Simulation summary

Compound & Symmetry & Functional & Remark & Formation energy [eV per atom] \\
\hline
orthorhombic CuC$_{2}$N$_{3}$ & Cmcm & PBEsol+D3(BJ) & doubtful: it includes the strain energy of another functional's geometry & 0.46 \\
monoclinic C$_{16}$H$_{8}$Br$_{2}$As$_{2}$O$_{2}$ & P2$_{1}$/c & LDA & doubtful: it includes the strain energy of another functional's geometry & -0.03 \\
monoclinic Mo$_{3}$Se$_{5}$Te & Cm & r²SCAN+D3(BJ) & doubtful: it includes the strain energy of another functional's geometry & -0.67 \\
monoclinic C$_{2}$H$_{4}$N$_{2}$NiSe$_{4}$ & P2$_{1}$/c & HSE06 & doubtful: it includes the strain energy of another functional's geometry & -0.06 \\